According to r2SCAN+SOC, p-type carriers in BaZnOTe (P63mc) has a Seebeck coefficient at 600 K (doping 1e+18 per cm³) of 528 μV/K, a Seebeck coefficient at 600 K (doping 1e+19 per cm³) of 332 μV/K, a Seebeck coefficient at 600 K (doping 1e+20 per cm³) of 152 μV/K and a Seebeck coefficient at 600 K (doping 1e+21 per cm³) of 51 μV/K.
At the r²SCAN level, Cu2BeSnS4 (I-42m) shows a rms displacement along one axis (Be, 0 K) of 7.0 pm, a rms displacement along one axis (Be, 300 K) of 9.8 pm, a rms displacement along one axis (S, 0 K) of 4.9 pm, a rms displacement along one axis (S, 300 K) of 8.8 pm, a rms displacement along one axis (Cu, 0 K) of 5.2 pm and a rms displacement along one axis (Cu, 300 K) of 11.7 pm.